crystal & space group & functional & bulk modulus [GPa] & measured \\
\hline
CdMg$_2$O$_5$Zn$_2$ & Cm, monoclinic & SevenNet-0 (machine-learned potential) & 114 & - \\
cubic antiperovskite Ca$_3$OSi & - & LDA & 72 & - \\
B2PN & P-4m2 & GFN1-xTB (tight binding) & 235 & - \\
BaSr2Si6N2O12 & P-3 & MACE-MPA-0+D3(BJ) (machine-learned potential) & 71 & - \\
GaInSSe & R3m, rhombohedral & PBE+D3(BJ) & 31 & - \\
N$_4$Sc$_3$Ti & Pm-3m, cubic & PET-OMat-S (machine-learned potential) & 204 & - \\
GeN$_4$SiZn$_2$ & Pc, monoclinic & MACE-MPA-0 (machine-learned potential) & 180 & - \\
MgNa$_4$O$_8$Si$_2$Zn & P1, triclinic & MACE-MPA-0 (machine-learned potential) & 72 & - \\
AsGaMo & I4mm, tetragonal & PET-OMat-S (machine-learned potential) & 143 & - \\
Na$_2$NbO$_6$Ta & R3, rhombohedral & MACE-MPA-0 (machine-learned potential) & 111 & - \\
GaIn$_4$Sb$_5$ & Imm2, orthorhombic & PBEsol & 45 & - \\
K$_2$OS$_3$Y$_2$ & Pm, monoclinic & MACE-MPA-0 (machine-learned potential) & 42 & - \\
Au & Fm-3m, cubic & SevenNet-l3i5 (machine-learned potential) & 139 & bulk modulus 173 GPa (fcc, 293 K, adiabatic, from elastic moduli) \\
Ge$_5$N$_8$Sn & Pm, monoclinic & PET-OMAD-S (machine-learned potential) & 136 & - \\
Pt3PdBi3Sb5 & P1 & MACE-MPA-0 (machine-learned potential) & 88 & - \\
Cl$_6$HfKRb & F-43m, cubic & SevenNet-0 (machine-learned potential) & 10 & - \\
C$_4$HfMo$_2$Ti & C2/m, monoclinic & PET-OMAD-S (machine-learned potential) & 273 & - \\
CdS$_3$Se$_3$Zn$_5$ & P3m1, trigonal & MACE-MPA-0 (machine-learned potential) & 57 & - \\
Ge$_3$SiTi$_2$V$_2$ & Fmm2, orthorhombic & PET-OMat-S (machine-learned potential) & 134 & - \\
Al$_2$AsP & R3m, rhombohedral & PBEsol & 79 & - \\
Mo3Fe2CoB3 & Amm2 & MACE-MPA-0 (machine-learned potential) & 289 & - \\
CuNa$_2$S$_4$Ti & P-6m2, hexagonal & PET-OMat-S (machine-learned potential) & 41 & - \\
CdMgSSe & P3m1, trigonal & PBEsol & 53 & - \\
Br$_3$In$_4$N$_3$ & Cm, monoclinic & MACE-MPA-0 (machine-learned potential) & 33 & - \\